crystal	symmetry	case	theory	remark	result	experimental value
C₁₈H₁₀Cl₂O₂S₂	P1̄	-	r²SCAN+D4	doubtful	harmonic average of the effective mass of holes over crystal directions 6.082 m0	-
monoclinic HfO2	P21/c	+3% shear strain between [010] and [001]	rSCAN	-	harmonic average of the effective mass of holes over crystal directions 2.500 m0	-
BeO	P42/mnm	+3% biaxial strain in the (100) plane	WC	-	harmonic average of the effective mass of holes over crystal directions 1.268 m0; median energy of optical transitions 13.22 eV; strain energy 16.07 meV atom⁻¹; average in-plane normal stress (+ tensile, − compressive) 11.50 GPa	-
HfS₂	P4₂/nmc	-	PBEsol	-	harmonic average of the effective mass of holes over crystal directions 0.349 m0	-
Pb₄Mg₂Se₅Te	P3̄m1	(112̄0) biaxial strain, ε = +1.2%	r2SCAN	-	harmonic average of the effective mass of holes over crystal directions 0.184 m0; strain energy 2.246 meV atom⁻¹; average in-plane normal stress (+ tensile, − compressive) 1.074 GPa	-
NiSeBr	C2/m	on the lattice of PdSeBr	r²SCAN+rVV10	doubtful	harmonic average of the effective mass of holes over crystal directions 1.083 m0	-
Bi3SbSTe5	R3m	-	rev-vdW-DF2	-	harmonic average of the effective mass of holes over crystal directions 0.196 m0	-
Hf₂GeSiO₈	P4̄m2	+1.5% (001) biaxial strain, out-of-plane dimension fixed	mBJ	-	harmonic average of the effective mass of holes over crystal directions 3.284 m0	-
Ga₂SeS	P2₁/m	-	r²SCAN+D3(BJ)	-	harmonic average of the effective mass of holes over crystal directions 0.395 m0; shear modulus (VRH average) 20.90 GPa; E_VRH 48.42 GPa	-
Al₅Sb₃As₂	C2	-	r2SCAN	-	harmonic average of the effective mass of holes over crystal directions 0.274 m0; shear modulus (VRH average) 36.86 GPa; E_VRH 92.53 GPa; Poisson's ratio (Hill) 0.255; calculated Vickers hardness (empirical relation) 5.566 GPa	-
Rb2GeBr4	I4/mmm	-	r2SCAN	-	harmonic average of the effective mass of holes over crystal directions 0.163 m0; shear modulus (VRH average) 8.12 GPa; E_VRH 21.22 GPa; elastic stiffness coefficient c11 42.41 GPa; elastic stiffness coefficient c12 5.11 GPa	-
BaBiSbO6	P312	-	r2SCAN	doubtful: two programs disagree under PBEsol	harmonic average of the effective mass of holes over crystal directions 5.080 m0	-
Sb₂SnTeSe₄	P1	-	OFR2	-	harmonic average of the effective mass of holes over crystal directions 0.583 m0	-
B₂S₂O₉	C2	external pressure of 1.5 GPa	MS1	-	harmonic average of the effective mass of holes over crystal directions 2.613 m0	-
Mg₂PbZnTe₄	Pm	-	HSE06	doubtful	harmonic average of the effective mass of holes over crystal directions 0.382 m0	-
AlB2N3	Cm	at 4.5 GPa	LDA	doubtful	harmonic average of the effective mass of holes over crystal directions 1.067 m0	-
InGa3Al4N8	P3m1	at 3 GPa	PBEsol	-	harmonic average of the effective mass of holes over crystal directions 0.788 m0	-
C₃₂H₂₂Br₂O₂	P1̄	-	rVV10	doubtful	harmonic average of the effective mass of holes over crystal directions 1.441 m0	-
AsS₃F	Pc	-	SOGGA11	-	harmonic average of the effective mass of holes over crystal directions 0.982 m0	-
Pb7Se6Te	R3m	-	r2SCAN	-	harmonic average of the effective mass of holes over crystal directions 0.714 m0	-
Cs₂Hg₂Br₂I₃Cl	Pm	[001] axis strained uniaxially by -1.6%	LDA	doubtful	harmonic average of the effective mass of holes over crystal directions 1.820 m0	-
LaSc₃O₆	R3̄	-	r2SCAN	-	harmonic average of the effective mass of holes over crystal directions 2.148 m0; median energy of optical transitions 8.284 eV	-
CsCdP₃O₆	R3	-	LDA	-	harmonic average of the effective mass of holes over crystal directions 1.077 m0	-
Mg2PN3	Cmc21	+1.2% biaxial strain in the (100) plane	r2SCAN	-	harmonic average of the effective mass of holes over crystal directions 1.178 m0; strain energy 2.691 meV atom⁻¹; average in-plane normal stress (+ tensile, − compressive) 3.604 GPa	-
C₆H₄Te₄	P2₁/c	-	LDA	-	harmonic average of the effective mass of holes over crystal directions 0.760 m0	-
LiCdI3	C2/m	-	rev-vdW-DF2	-	harmonic average of the effective mass of holes over crystal directions 0.734 m0	-
MgHgZn₂S₃Se	Cm	-	r2SCAN	-	harmonic average of the effective mass of holes over crystal directions 0.392 m0	-
Cs₂InCl₅	P4/mmm	[100] axis strained uniaxially by -1%	HSE06	doubtful	harmonic average of the effective mass of holes over crystal directions 1.839 m0	-
Bi₄SSeTe₄	Cm	-	optB88-vdW	-	harmonic average of the effective mass of holes over crystal directions 0.175 m0	-
Mg2Cd8S6TeSe3	Pm	at 2 GPa	GLLB-SC	-	harmonic average of the effective mass of holes over crystal directions 0.567 m0	-
Bi₂Te₃	P3̄m1	(0001) biaxial strain, ε = -2%	mBEEF	-	harmonic average of the effective mass of holes over crystal directions 0.431 m0	unstrained Bi2Te3 (R-3m): hole mass 0.21 m_e (300 K)
SiCl₂F₃I	Cmce	-	r²SCAN+rVV10	-	harmonic average of the effective mass of holes over crystal directions 1.340 m0	-